Ba₃SnGe₂O₈ (P3̄m1), Mössbauer hyperfine parameters of 119Sn by r2SCAN -> isomer shift against CaSnO3 or SnO2 (Sn) 4.29 mm/s, quadrupole splitting (Sn) 0.07 mm/s, field gradient Vzz (Sn) -0.81 ×10²¹ V/m², field gradient's asymmetry (Sn) 0.00